LAK ΔSCF on r²SCAN geometries predicts that a random atom in amorphous indium-zinc oxide (1:1 In:Zn) (in the absence of defects) (remark: not checked against measurements; a learned potential made the glass) has an average O 1s binding energy shift of the 4 O atoms coordinated by 4 In, with respect to the O average in the defect-free film of -0.14 eV, a relative O 1s binding energy (O mean in the defect-free film set to zero), mean across the 4 sites with 1 In + 3 Zn coordination of -0.06 eV, a ΔEB(Zn 2p) relative to the Zn average in the defect-free film (mean of 8 sites) of 0.06 eV, a ΔBE(Zn 2p) relative to the Zn mean in the defect-free film (min of 8 sites) of -0.32 eV, a Zn 2p chemical shift with respect to the average Zn 2p binding energy in the defect-free film, highest of 8 sites of 0.33 eV and a 1σ spread of the Zn 2p core-level binding-energy shift over 8 sites of 0.23 eV.
RPBE//rev-vdW-DF2 gives Ti(N(CH3)2)2Cl adsorbed on Al-terminated Al3Ti(110) (remark: the same calculation in rev-vdW-DF2 missed its lab check) a formation energy E_f with respect to solid titanium and gaseous CH₄, NH₃, HCl and H₂ of 1.86 eV.
PBEsol ΔSCF on r²SCAN+rVV10 geometries predicts that a C atom (in CH3; bonded to 3 H, and to Si of the surface) of reacted ZnMe2 (split into CH3Zn (on Si) and CH3 (on Si)) on (2×1)-reconstructed Si(100) surface with each dimer atom capped by one H (coverage 0.85 × 10¹⁴ cm⁻²) (remark: its lab check passed, but had no case like this; other products may be lower) has a C 1s binding energy (referenced to the vacuum level of the adsorbate-free surface, calibrated to one measured line) of 288.98 eV.
r²SCAN predicts that O-deficient, Sc-doped monoclinic HfO₂ (P21/c), 6.25% of cation sites holding Sc and 1.56% of O sites empty for charge neutrality (epitaxial constraint: polar phase (111), biaxial strain +3%, orientation of lowest energy for this phase, 1 SQS, Hf₃₀Sc₂O₆₃) (remark: not checked against measurements) has a smallest pseudocubic lattice constant of 4.977 angstrom, a pseudocubic lattice parameter bpc, with apc ≤ bpc ≤ cpc of 5.149 angstrom and a pseudocubic long-axis length of 5.320 angstrom.
r²SCAN-D4//ωB97X-D3(BJ) gives the splitting of a free IrOBr₂ molecule into neutral IrBr₂ and O fragments (remark: not checked against measurements) a bond dissociation energy at 0 K of 4.69 eV.
PBE0-D3(BJ) predicts that gaseous Ni(CO)4 has a magnitude of the electric dipole moment, μ of 0.00 D, an energy of the highest occupied molecular orbital (HOMO) of -7.74 eV, a computed HOMO-LUMO gap (E_LUMO − E_HOMO) of 6.72 eV, a zero-point vibrational energy of 84.7 kJ/mol and a standard molar entropy S°_m(298 K) of 394 J/(mol K).
optB88-vdW//rev-vdW-DF2 predicts that Mo(NH)Br4 adsorbed on Mo/N-terminated β-Mo2N(001) (remark: the same calculation in rev-vdW-DF2 missed its lab check) has an energy of formation from Mo(s), HBr(g), NH₃(g) and H₂(g) of -7.48 eV.
HISS predicts that V_O + N near the interface of a-Al₂O₃ on a-InGaZn₄O₇ (distance from interface 1 into the amorphous InGaZn₄O₇: 2.2 Å) (remark: one site in one model; shallow levels aren't counted; the passivant doesn't stay bonded at the defect; includes a wider rearrangement of the stack) has a stable charge state at the VBM of amorphous InGaZn₄O₇ of 4 e and a defect charge state with the Fermi level at the conduction band edge of amorphous InGaZn₄O₇ of -1 e.
ωB97M-V//PBE0-D3(BJ) predicts that the gas-phase reaction GaCl2(OiPr) → GaHCl2 + Me2CO (remark: not checked against measurements) has an enthalpy of activation at 298 K (one step) of 115.7 kJ/mol, a ΔG^‡ for one step at 298 K, 1 bar of 120 kJ/mol, a ΔG^‡ for one step at 500 K, 1 bar of 122 kJ/mol and a ΔG^‡ for one step at 700 K, 1 bar of 123 kJ/mol.
optB88-vdW//rev-vdW-DF2 predicts that the reaction Ir(acac)2* + O* → Ir(acac)* + CH3C(O)2CHC(CH3)O* on Ir(111) (acac: acetylacetonate) (remark: the same calculation in rev-vdW-DF2 missed its lab check; the saddle is only one stage's, and another may be higher; a lower path, on which other bonds change too, may exist; a much lower path may exist; DFT didn't follow the whole path) has an E_act vs. separately adsorbed reactants of 2.53 eV.
r²SCAN+rVV10//rev-vdW-DF2 gives NH₃* → NH₂* + H* on Cp-precovered Rh(111) (1.9 Cp/nm²) (periodic surface cell of 1.57 square nanometres) (remark: the same calculation in rev-vdW-DF2 missed its lab check on clean surfaces' barriers; the slab's lower magnetic state isn't used; the clean surface's cell may differ in width) a ΔΔE_TS (covered − clean, each vs. gas phase) of 0.22 eV.
r²SCAN+rVV10//rev-vdW-DF2 gives the loss of one F atom from adsorbed SiF₄ to the W(110) surface, leaving SiF₃* and F* (remark: not checked against measurements) an energy of reaction with all species adsorbed separately of -1.00 eV.
r²SCAN+rVV10 predicts that one Mo adatom on Mo(110) with substitutional Sb at x = 0.25 in the first atomic layer (remark: this method missed its lab check on metal adatoms; the added element's arrangement is assumed) has an adsorption energy relative to the free atom (negative = bound) of -3.729 eV.
transition-state theory on HSE06-D3(BJ)//r²SCAN+rVV10 predicts that HfCl4 adsorbed on α-cristobalite SiO₂(101) at a coverage of 4.9 Cl nm⁻² (1.63 nm² supercell, gas pressure 10 Pa) (remark: not checked against measurements) has a log10 of the equilibrium fractional coverage by the intact molecule at 250 °C, ignoring reactions of -8.6.
TASK gives ZrSi2-type hafnium disilicide (remark: not checked against measurements) a ballistic conductance per unit area across the (001) plane of 0.398 ×10¹⁵ S/m², a ballistic conductance per unit area across the (100) plane of 0.339 ×10¹⁵ S/m², a ballistic conductance per unit area across the (010) plane of 0.208 ×10¹⁵ S/m², a ballistic conductance per unit area across the (110) plane of 0.334 ×10¹⁵ S/m², a ballistic conductance per unit area across the (101) plane of 0.368 ×10¹⁵ S/m² and a ballistic conductance per unit area across the (011) plane of 0.391 ×10¹⁵ S/m².
ωB97X-D3(BJ) gives the reactant complex of the gas-phase abstraction Pt(acac)2 + H → Pt(CH3C(O)CHC(CH2)O)(acac) + H2 (doublet; acac: acetylacetonate) an entropy relative to the separated reactants at 298 K and 1 bar of -91.2 J/(mol K), a length of the extra platinum-hydrogen bond connecting the two reaction partners of 1.77 angstrom, a Mayer bond order for the additional inter-reactant Pt-H bond of 0.69, a sum of Hirshfeld atomic charges Σq over the fragment from reactant 1 of 0.14 e and an α minus β electron population on the first reactant's atoms of 0.59.
r²SCAN-D4//ωB97X-D3(BJ) gives the gas-phase dissociative electron attachment e⁻ + TaF4(OiPr) → TaF3(OiPr)⁻ + F (remark: not checked against measurements) a 0 K thermochemical threshold energy of 4.94 eV.
r²SCAN ΔSCF on r²SCAN+rVV10 geometries predicts that a Hf atom (in Cl3Hf; bonded to 3 Cl, and to 3 O of the surface) of the adsorbed product of the step O-H* + HfCl4 → O-HfCl3* + HCl on hydroxylated monoclinic HfO2(001), with 7.6 bridging OH per nm² (coverage 0.95 per nm²) (remark: its lab check passed, but had no case like this; its calibration, in a metal, may not carry over; the product may have lower forms; less sure for a transition metal in a compound) has a Hf 4f7/2 binding energy (referenced to the vacuum level of the adsorbate-free surface, calibrated to one measured line) of 21.94 eV.
transition-state theory on rev-vdW-DF2//r²SCAN+rVV10 predicts that 1-octanethiol adsorbed on amorphous Si3N4 with 4.3 NH2 and 4.3 NH per nm² (2.33 nm² cell, gas at 10 Pa) (remark: not checked against measurements; one patch of a glass that a learned potential made; the slab has a lower form) has a log10 of the equilibrium fractional coverage by the intact molecule at 250 °C, ignoring reactions of -6.7.
PBE0-D3(BJ) gives the gas-phase reaction GeMe → Ge + Me a reactant Ge-C distance to the leaving group of 1.985 angstrom, a Wiberg-Mayer bond order to the leaving group (total) of 1.01, a relaxed force constant (1/compliance constant) of the scissile bond of 211 N/m, a Bader charge of the leaving ligand in the reactant of -0.43 e and an electronic dissociation energy to unrelaxed fragments of 297 kJ/mol.
r²SCAN with HSE06 band edges gives Se on Si's site in beta-MoSi2 (space group P6222) (in the growth that favours it most, with chemical potentials relative to the elements of -0.94 eV for Se and -0.49 eV for Si) (remark: an unsure finite-size correction; not checked against measurements) a formation energy at the VBM for charge state +2 of 3.22 eV, a formation energy at the VBM for charge state +1 of 3.48 eV, a formation energy at the VBM for charge state 0 of 3.78 eV, a formation energy at the VBM for charge state -4 of 6.39 eV and a defect formation energy E^f for a mid-gap Fermi level of 3.74 eV.
r²SCAN predicts that an O atom (bonded to 1 In, 1 Ga and 2 Zn; 3.16 Å from the defect) at an O vacancy holding one H (charge -1; as H on metal; the missing O was bonded to 1 Ga and 2 Zn; nearest metals Ga at 1.8 Å, Zn at 2.1 Å, In at 2.5 Å, Zn at 3.0 Å and Zn at 3.4 Å) in amorphous InGaZnO₄ (remark: such values missed their lab check; a learned potential made the glass; metals trap two of the electrons, and in HSE06 such forms are almost never as stable as charge +1; includes a lasting rearrangement of the glass; the sign means little, as η is near 1) has a ¹⁷O quadrupole coupling C_Q (eQV_zz/h) of -2.86 MHz and a quadrupole asymmetry parameter η of 0.96.
r²SCAN+rVV10//rev-vdW-DF2 gives N(CH₃)₂* → CH₃NCH₂* + H* on the Si-terminated NbSi₂(101̄2) surface (remark: not checked against measurements) an energy of reaction with all species adsorbed separately of 0.28 eV.
RPBE-D3//r²SCAN+rVV10 gives NO adsorbed on bare anatase TiO2(101) (coverage 0.86 per nm², intact) (remark: not checked against measurements) an Ead (negative values indicate attraction to the surface) of -0.30 eV.
ωB97M-V//ωB97X-D3(BJ) gives the gas-phase dissociation AlH2(iPr)⁺ → AlH(iPr)⁺ + H (remark: not checked against measurements) a dissociation energy (T = 0 K) of 1.56 eV.
RPBE//rev-vdW-DF2 gives SiH₂I* → SiH₂* + I* on the Si/Ti-terminated C54-TiSi₂(131) surface (lattice parameters a < b < c) (remark: no saddle was found on the path) a ΔE_max of the proposed path vs. adsorbed reactant of 0.00 eV.
r²SCAN+rVV10 predicts that the reaction SnCl4* → Sn vacancy + SnCl4(g) at a top Sn atom (originally bonded to 5 O and 1 F) on fluorinated rutile SnO₂(110) slab with 9.3 surface F per nm² (in-plane supercell area: 1.29 nm2) (remark: not checked against measurements; a state may be metastable; sensitive to the slab's thickness; the last uptake includes an O atom's return to its site) has an E_des of the etch product of 1.53 eV.
B2GP-PLYP-D3(BJ)//ωB97X-D3(BJ) predicts that the gas-phase dissociative electron attachment e⁻ + GeCl2(NMe2)2 → GeCl(NMe2)2⁻ + Cl (remark: not checked against measurements) has a 0 K thermochemical threshold energy of 1.67 eV.
r²SCAN+rVV10 on rescaled rev-vdW-DF2 geometries predicts that the F_Si defect in the topmost plane of the Si-terminated (101̄2) surface of TaSi₂ (F displaced from the lattice site after relaxation) (remark: the same calculation in rev-vdW-DF2 missed its lab check on pure metals) has a formation energy of substitutional F on the Si site relative to HF(g) − 1/2 H₂(g) and Si(s) of -0.63 eV and a segregation energy relative to the equivalent site 4.2 Å below the surface (negative if this site is favored) of -3.65 eV.
r²SCAN+rVV10 gives an antiparallel bilayer of H-MoTe2 midway between AbA BaB and AbA CbC stacking (site order: bottom to top, uppercase = anion) (remark: not checked against measurements) an energy difference ΔE with respect to the AbA BaB stacking order of 34.33 meV per unit cell and an interlayer distance between facing atomic planes of 3.727 angstrom.
a collision-limit estimate on ωB97M-V//PBE0-D3(BJ) predicts that the gas-phase reaction Ta(NMe2)5 → Ta(NMe2)4 + NMe2 (remark: not checked against measurements) has an upper limit of log10 k∞ (k∞ in s⁻¹) at 200 °C of -9.1, an upper limit of log10 k∞ (k∞ in s⁻¹) at 300 °C of -4.0 and an upper limit of log10 k∞ (k∞ in s⁻¹) at 400 °C of -0.3.
transition-state theory on r²SCAN+rVV10 predicts that the reaction O-H* + MoO2Cl2 → O-MoO2Cl* + HCl at a full inhibitor layer of ethanol (bound by EtOH + OH* → C2H5O* + H2O; 4.7 per nm²), less one molecule per cell, on amorphous Ta2O5 with 4.7 OH per nm² (1.27 nm² cell, gas at 10 Pa) (remark: not checked against measurements; from a constrained structure, not a true saddle; one patch of a glass that a learned potential made; the products lie above the transition state; the slab has a lower form; with estimated vibrations) has a log10 of the net rate per site in s⁻¹ at 250 °C, ignoring competing reactions of 2.9, a log10 of the net rate per site in s⁻¹ at 400 °C, ignoring competing reactions of 2.6 and a log10 of the net rate per site in s⁻¹ at 550 °C, ignoring competing reactions of 2.4.